[r2SCANh] PbMg3Ga8Sn4N16 (I-4m2): calculated band gap with spin-orbit coupling = 0.56 eV, density = 6.17 g/cm³, energy above competing phases = 157 meV/atom
[HSE06] ordered AlSb₀.₈₇₅P₀.₁₂₅ (F4̄3m): calculated band gap with spin-orbit coupling = 1.04 eV, density = 4.06 g/cm³, energy above competing phases = 35 meV/atom
[HSEsol] Mg4Cd8Zn4Te15Se (P1): calculated band gap with spin-orbit coupling = 1.72 eV, density = 5.32 g/cm³, energy above competing phases = 20 meV/atom
[r2SCANh] Ag₁₆BiGa₁₅Te₈S₂₄ (P1): calculated band gap with spin-orbit coupling = 1.90 eV, density = 5.19 g/cm³, energy above competing phases = 44 meV/atom
[HSE06] Mg₇Al₈SnO₈N₈ (P1): calculated band gap with spin-orbit coupling = 3.54 eV, density = 3.40 g/cm³, energy above competing phases = 148 meV/atom
[r2SCANh] RaSr₇Nb₁₆O₃₂ (Cm): calculated band gap with spin-orbit coupling = 1.75 eV, density = 6.24 g/cm³, energy above competing phases = 14 meV/atom
[HSE06] Ca₄TiSn₃Si₄O₂₀ (P1̄): calculated band gap with spin-orbit coupling = 5.19 eV
[r2SCANh] Ca₈BiTa₁₁O₃₈ (P2): calculated band gap with spin-orbit coupling = 3.63 eV, density = 6.52 g/cm³, energy above competing phases = 124 meV/atom
[r2SCANh] Ag8Cd16Al7SbS32 (I-42m): calculated band gap with spin-orbit coupling = 1.60 eV, density = 4.40 g/cm³, energy above competing phases = 21 meV/atom
[HSE06] Bi₁₅Mg₃₂VO₇₂ (P3): calculated band gap with spin-orbit coupling = 2.82 eV
[HSE06] Sr₁₆Y₈Ta₇VO₄₈ (I4/m): calculated band gap with spin-orbit coupling = 3.59 eV
[r2SCANh] Mg₁₆In₇AlP₈N₃₂ (Cm): calculated band gap with spin-orbit coupling = 3.28 eV, density = 4.26 g/cm³, energy above competing phases = 17 meV/atom